{"compound": "Rb2NaInF6", "space_group": "Fm-3m", "system": "neutral F interstitial, 30-atom cell", "method": "PBEsol", "total magnetization of the cell [Bohr magnetons]": 1, "maximum local spin moment [Bohr magnetons]": 0.452}